Computed values

silicon(001)–hafnium trialuminide interface | r2SCAN with HSE06 band edges (remark: this method failed its lab check) | E_c − E_F at the interface: 0.04 eV | E_F − E_v at the interface: 1.08 eV